DFT results

Crystal & Symmetry & System & Method & Remark & Highest phonon wavenumber at q = 0 (without LO–TO splitting) [cm-1] \\
\hline
CoTi & Pm$\bar{3}$m & fixed CoFe cell & PET-OMat-S (machine-learned potential) & without LO-TO splitting & 291 \\